Computed values

formula; symmetry; system; method; remark; result
MoPt2-type VNi2; -; -; PET-OMAD-S (machine-learned potential); without LO-TO splitting; highest phonon wavenumber at q = 0 (without LO–TO splitting) 279 cm^-1
BaAl5; P6/mmm; -; DFT (LDA); -; average volume per atom 21.8 Å3/atom
NbNiCuAl; F-43m; -; TPSS; -; "mean density of states in a window of roughly ±0.2 eV centred on EF 0.579 states/eV per atom; mean carrier speed at the Fermi energy 3.803 10⁵ m/s"
Cs2TlVSe4; I-42m; at p = 0.5 GPa; DFT-r2SCAN; -; ΔV/V -2.804 %